Calculated properties

Compound & Space group & Functional & Computed Eg [eV] \\
\hline
tetragonal ZnSc₂SnN₄ & I4̄ & SCAN0 & 4.28 \\